First-principles data

Formula & Symmetry & Theory & Formation enthalpy [eV/atom] \\
\hline
Cu2ClBr & P3m1 & PBEsol & -0.37 \\
tetragonal sodium lanthanum zirconium oxide NaLaZr$_{2}$O$_{6}$ & P4/mmm & MACE-MPA-0 (machine-learned potential) & -3.25 \\